First-principles data

We ran r2SCAN on W2SiGe3 (Amm2) and found that its N(E) within ~0.4 eV of EF is 0.330 states/eV per atom.
We ran PET-OMat-S (machine-learned potential) on Ag3 Mg2 Sc2 (R3̄m, No. 166) (remark: without LO-TO splitting) and found that its top zone-centre optical mode is 256 cm-1.
When Mo1 Ta4 (I4/m, No. 87) is calculated with PBEsol, the lowest Γ-point phonon frequency excluding acoustic modes (imaginary reported as negative) is 120.6 cm-1.
When Ca4 Ni1 O6 (R3̄c, No. 167) is calculated with PBEsol, the shear modulus (VRH average) is 67.77 GPa, the Young's modulus (Voigt–Reuss–Hill average) is 171.6 GPa, the C11 is 202.9 GPa and the C12 is 81.38 GPa.
We ran PBEsol+DMFT on Ru substituting for Co (RuCo) in Co1 Ge1 Mn1 (P6₃/mmc, No. 194) (1/12 substitution) and found that its largest long-lived d-shell local moment in the paramagnetic state is 2.798 Bohr magnetons and its max. d-shell μ_inst is 3.127 Bohr magnetons.
We ran r2SCAN on Hg substituting for Al (HgAl) (11-fold site) in δ-Al₃Ni₂ (1/18 substitution) and found that its cell length a is 4.012 angstrom, its cell length c is 4.924 angstrom, its doped-site bond distance d_avg, averaged over the 11 nearest neighbours is 2.739 angstrom and its lattice volume change on a per-atom basis is 1.571 %.
We ran mBEEF on Ca1 Ru3 Ta2 (P4/mmm, No. 123) and found that its N(E) within ~0.4 eV of EF is 0.517 states/eV per atom.
When the Au1 Si2 Y2 (100) surface (P4/mbm, No. 127) (t_film = 6.8 Å) is calculated with r2SCAN+rVV10, the work function φ is 3.18 eV.